Calculated properties

Formula	Symmetry	Method	Interband ε2 (0.5 eV)	Interband ε2 (0.75 eV)	Interband ε2 (1 eV)	Interband ε2 (1.25 eV)	Interband ε2 (1.5 eV)	Interband ε2 (2 eV)
Ag2TeSe3	Immm	r2SCAN meta-GGA	38	37	28	29	29	32